DFT results

- ScLiCl4 (space group P2/m): an independent-particle absorption spectrum (r2SCAN+rVV10, shifted to HSE06's gap) birefringence at 589 nm 0.100, refractive index n (λ = 589 nm) 1.85, calculated absorption onset relative to the band gap 0.12 eV
- MgInBr3 (space group Cmcm): an independent-particle absorption spectrum (r2SCAN+rVV10, shifted to HSE06's gap) birefringence at 589 nm 0.021, refractive index n (λ = 589 nm) 2.21, calculated absorption onset relative to the band gap 0.50 eV
- ScOBr (space group Pmmn): an independent-particle absorption spectrum (r2SCAN+rVV10, shifted to HSE06's gap) birefringence at 589 nm 0.187, refractive index n (λ = 589 nm) 1.98, calculated absorption onset relative to the band gap 0.30 eV
- LiSbS2 (space group P2_1/m): an independent-particle absorption spectrum (r2SCAN+rVV10, shifted to HSE06's gap) birefringence at 589 nm 0.734, refractive index n (λ = 589 nm) 2.99, calculated absorption onset relative to the band gap 0.04 eV